Within ωB97M-V//r2SCAN+rVV10, C2F6 on the (101) face of low-cristobalite SiO2 bearing 4.9 single silanol groups per nm² (not dissociated, surface concentration 0.61E14 cm-2) (remark: the same calculation in r2SCAN+rVV10 missed its lab check) is found to have an adsorption energy (negative if bound) of -0.31 eV.